crystal, symmetry, measured, method, result
hexagonal HfSn₂, P6₂22, -, "r²SCAN+rVV10, from the Fermi surface", mean plasma frequency 4.72 eV
monoclinic Cd₂Ge₃O₈, C2/m, -, "HSE06, with r²SCAN's spin-orbit correction", computed band gap in the photodiode 3.60 eV
tetragonal ordered Hf₀.₅Zr₀.₅O₂, P4̄m2, -, an optimally tuned hybrid (PBE-based), tuned share of exact exchange at short range 25.6 %; spread of the Wannier function that it's tuned on 1.18 Å²
Sr(N3)2, Fddd, formation enthalpy = 8.8 kJ/mol (298 K), r2SCAN, formation energy -0.24 eV per atom
triclinic V₄O₅F₇, P1, -, HSE06, free path beyond which half of the heat is carried at 300 K by the Boltzmann equation in HSE06 7.3 nm; share of the heat-carrying phonons' scattering that is by four-phonon collisions at 300 K by the Boltzmann equation in HSE06 12.0 %; rise in the lattice thermal conductivity in HSE06 at 300 K with one isotope of each element 0.06 %
monoclinic CaLaMgTaO₆, P2₁, -, HSE06, formation energy -3.23 eV per atom
orthorhombic MgCuSb, Pnma, -, r2SCAN, net magnetic moment 0.00 μB per atom
rhombohedral Y₈C₃OS₄, R3̄m, -, linear response in r²SCAN, "electron-phonon coupling λ in r2SCAN, with any correction for spin-orbit coupling 0.29"